Calculated properties

Within DFT-r2SCAN, a Ga atom (neighbours O at 1.79, 1.83, 1.87 and 1.89 Å; nearest metal Ga at 3.05 Å; 4.66 Å from the defect) at an O vacancy holding one H (charge 0; as H on metal; the missing O was bonded to 3 Ga; nearest metals Ga at 1.6 Å, Ga at 1.7 Å, Ga at 2.3 Å, Ga at 3.3 Å and Ga at 3.4 Å) in amorphous gallium zinc oxide with an atomic Ga:Zn ratio of 5:1 (remark: not checked against measurements; a learned potential made the glass; this method's Ga and In couplings were 30 to 70% too small in two measured radicals; the isotropic part lacks core polarization; this form is never the stable one in HSE06) is found to have an a_iso for ⁶⁹Ga of 51.6 MHz, a ⁶⁹Ga hyperfine tensor principal component with the smallest absolute value of 49.6 MHz, a ⁶⁹Ga hyperfine coupling Ayy (intermediate-magnitude principal value) of 49.8 MHz and a ⁶⁹Ga HFC tensor principal value of greatest magnitude of 55.4 MHz.
Within LAK on r2SCAN geometries, a Ga atom (neighbours O at 1.84, 1.85 and 1.87 Å; nearest metal Zn at 2.69 Å; 1.87 Å from the defect) with the most spin in its sphere at an O vacancy holding one H (charge 0; as H on metal; the missing O was bonded to 2 Ga and 1 Zn; nearest metals Zn at 1.7 Å, Ga at 1.9 Å, Ga at 1.9 Å, Ga at 3.1 Å and Zn at 3.3 Å) in a-In–Ga–Zn–O with cation ratio In:Ga:Zn = 1:2:1 (remark: not checked against measurements; a learned potential made the glass; it may ionize in a larger cell; the isotropic part lacks core polarization; this form is never the stable one in HSE06) is found to have an a_iso for ⁶⁹Ga of 2243 MHz, a ⁶⁹Ga hyperfine tensor principal component with the smallest absolute value of 2177 MHz, a ⁶⁹Ga hyperfine coupling Ayy (intermediate-magnitude principal value) of 2178 MHz and a ⁶⁹Ga HFC tensor principal value of greatest magnitude of 2374 MHz.
Within DFT-r2SCAN, a Ga atom (neighbours O at 1.85, 1.85 and 1.85 Å; nearest metal Ga at 2.78 Å; 1.99 Å from the defect) with the most spin in its sphere at an O vacancy (charge +1; the missing O was bonded to 3 Ga; nearest metals Ga at 1.9 Å, Ga at 2.0 Å, Ga at 2.4 Å, Ga at 2.9 Å and In at 3.7 Å) in amorphous indium gallium oxide with an atomic In:Ga ratio of 1:5 (remark: not checked against measurements; a learned potential made the glass; this method's Ga and In couplings were 30 to 70% too small in two measured radicals; the isotropic part lacks core polarization; this form is never the stable one in HSE06) is found to have an a_iso for ⁶⁹Ga of 1299 MHz, a ⁶⁹Ga hyperfine tensor principal component with the smallest absolute value of 1242 MHz, a ⁶⁹Ga hyperfine coupling Ayy (intermediate-magnitude principal value) of 1246 MHz and a ⁶⁹Ga HFC tensor principal value of greatest magnitude of 1409 MHz.
A Ga atom (neighbours O at 1.84, 1.86, 1.87 and 1.89 Å; nearest metal Ga at 2.84 Å; 6.2 Å from the defect) at an O vacancy holding one H (charge 0; as H on metal; the missing O was bonded to 1 In, 1 Ga and 1 Zn; nearest metals Zn at 2.3 Å, Ga at 2.4 Å, In at 2.6 Å, Ga at 2.9 Å and Zn at 3.1 Å) in a-In–Ga–Zn–O with cation ratio In:Ga:Zn = 1:4:1 was studied in LAK on r2SCAN geometries (remark: not checked against measurements; a learned potential made the glass; the isotropic part lacks core polarization; this form is never the stable one in HSE06), where its a_iso for ⁶⁹Ga equals 54.4 MHz, its ⁶⁹Ga hyperfine tensor principal component with the smallest absolute value equals 52.2 MHz, its ⁶⁹Ga hyperfine coupling Ayy (intermediate-magnitude principal value) equals 52.6 MHz and its ⁶⁹Ga HFC tensor principal value of greatest magnitude equals 58.3 MHz.